At the HSE06 level, manganese at the germanium position in alpha-GeSe (1 of 16 replaced) (remark: doubtful: it includes the strain energy of another functional's geometry) shows a ΔE_sub of -0.92 eV. According to PET-OMat-S (machine-learned potential), copper at the zinc position (site 1 of 2) in Zn2SnSiAs4 in No. 82 (1 of 8 replaced) has a ΔE_sub of 0.68 eV. According to rev-vdW-DF2, germanium at the arsenic position (site 4 of 4) in BiAs2S4 in No. 1 (1 of 8 replaced) (remark: doubtful: it includes the strain energy of another functional's geometry) has a ΔE_sub of 0.26 eV. According to HSE06, Pt substituting for Cu (site 1 of 3) in Ca4Cu3Al in Pmm2 (1 in 12) has a ΔE_sub of -2.00 eV. At the r²SCAN level, chromium at the molybdenum position (site 1 of 2) in WTiMo2S8 (tungsten titanium molybdenum sulfide) in No. 156 (1 of 6 replaced) (remark: doubtful: it includes the strain energy of another functional's geometry) shows a ΔE_sub of 1.26 eV. According to HSE06, tin at the gallium position (site 3 of 3) in Ba2Pt3PdGa4 intermetallic in No. 21 (1 of 12 replaced) has a ΔE_sub of 0.05 eV. According to r²SCAN, lead at the silicon position in Co2FeSi (cobalt iron silicide) in No. 225 (1 of 8 replaced) has a ΔE_sub of 3.58 eV. According to r²SCAN, silver at the tungsten position in WAlO4 (tungsten aluminum oxide) in No. 65 (1 of 4 replaced) (remark: doubtful: a missing or small moment may come from starting with too little spin, or none) has a ΔE_sub of 5.18 eV. At the PBEsol level, barium at the rubidium position in Cs2RbAlCl6 (cesium rubidium aluminum chloride) in No. 225 (1 of 4 replaced) shows a ΔE_sub of 0.81 eV. According to PBEsol, W substituting for Ti (site 2 of 2) in Ti3NbGe8 in C222 (1 in 6) has a ΔE_sub of 1.83 eV. At the PET-OMat-S (machine-learned potential) level, Zn substituting for Cu (site 2 of 3) in Ag3Cu3P2S8 in P1 (1 in 6) shows a ΔE_sub of -0.21 eV. According to r2SCAN+rVV10, nickel at the platinum position (4-fold site) in Y2Pt3ZnGa4 intermetallic in No. 21 (1 of 9 replaced) has a ΔE_sub of 1.15 eV. According to HSE06, tellurium at the iodine position in H6AlO4I in No. 15 (1 of 4 replaced) has a ΔE_sub of 2.38 eV. At the r2SCAN+SOC level, germanium at the gallium position in Sr3Ga2P4 (strontium gallium phosphide) in No. 15 (1 of 8 replaced) (remark: doubtful: it includes the strain energy of another functional's geometry) shows a ΔE_sub of 1.57 eV. At the HSE06 level, Re substituting for Ge in FeGe2 in I4/mcm (1 in 16) (remark: doubtful: it includes the strain energy of another functional's geometry) shows a ΔE_sub of 1.47 eV. According to r2SCAN+SOC, antimony at the bismuth position in In4BiTe2 (indium bismuth telluride) in No. 141 (1 of 4 replaced) (remark: doubtful: it includes the strain energy of another functional's geometry) has a ΔE_sub of -0.05 eV. At the HSE06 level, arsenic at the selenium position (site 1 of 3) in Cd3HgSe4 (cadmium mercury selenide) in No. 31 (1 of 16 replaced) (remark: doubtful: it includes the strain energy of another functional's geometry) shows a ΔE_sub of 2.38 eV. According to r²SCAN, scandium at the platinum position (site 3 of 3) in tetragonal Pt3Al in No. 127 (1 of 24 replaced) (remark: doubtful: a label or description may not fit the structure that was computed) has a ΔE_sub of -2.33 eV. According to OFR2, gallium at the aluminum position (next to 2 Al and 6 Au) in La2Au7Al3 intermetallic in No. 10 (1 of 6 replaced) (remark: doubtful: it includes the strain energy of another functional's geometry) has a ΔE_sub of 0.28 eV. According to r²SCAN, Se substituting for S in Ag3AsS4 in I-42m (1 in 32) has a ΔE_sub of 0.14 eV. According to MACE-MPA-0 (machine-learned potential), Hg substituting for Cd in cubic perovskite CsCdF3 in Pm-3m (1 in 7) has a ΔE_sub of 2.30 eV. At the LDA level, cobalt at the iridium position in Mg4IrZn intermetallic in No. 140 (1 of 8 replaced) (remark: doubtful: it includes the strain energy of another functional's geometry) shows a ΔE_sub of 1.42 eV. According to WC, tin at the germanium position in GeSi7 in No. 31 (1 of 4 replaced) (remark: doubtful: it includes the strain energy of another functional's geometry) has a ΔE_sub of 0.52 eV. At the HSE06 level, palladium at the platinum position (next to 4 Mo and 8 W) in W3Mo3Pt2 intermetallic in No. 99 (1 of 8 replaced) (remark: doubtful: it includes the strain energy of another functional's geometry) shows a ΔE_sub of 0.92 eV. According to PBEsol, Si substituting for C in Ta2GaC MAX phase in P63/mmc (1 in 8) has a ΔE_sub of 3.93 eV. According to optB88-vdW, tin at the germanium position in La2Ir4GeAs3 in No. 115 (1 of 4 replaced) (remark: doubtful: it includes the strain energy of another functional's geometry) has a ΔE_sub of 0.83 eV. At the r2SCAN+D3(BJ)-ATM level, V substituting for Hf in La2Hf3O9 in I23 (1 in 6) shows a ΔE_sub of 3.04 eV. According to PET-OMat-S (machine-learned potential), phosphorus at the carbon position (next to 3 Nb and 3 W) in Ta3Nb3W2C4 (tantalum niobium tungsten carbide) in No. 156 (1 of 16 replaced) has a ΔE_sub of 1.55 eV. At the N12 level, aluminum at the zinc position in Rh2Zn intermetallic in No. 139 (1 of 9 replaced) (remark: doubtful: it includes the strain energy of another functional's geometry) shows a ΔE_sub of -1.11 eV. According to HSE06, nickel at the platinum position (site 1 of 3) in La2Pt4Al3Si (lanthanum platinum aluminum silicide) in No. 115 (1 of 16 replaced) has a ΔE_sub of 1.59 eV. At the r2SCAN+rVV10 level, phosphorus at the tellurium position in Rb4HfTe4 (rubidium hafnium telluride) in No. 121 (1 of 16 replaced) (remark: doubtful: it includes the strain energy of another functional's geometry) shows a ΔE_sub of 2.29 eV. According to PBEsol, mercury at the zinc position in Zr3RuZn2 intermetallic in No. 164 (1 of 12 replaced) has a ΔE_sub of 0.34 eV.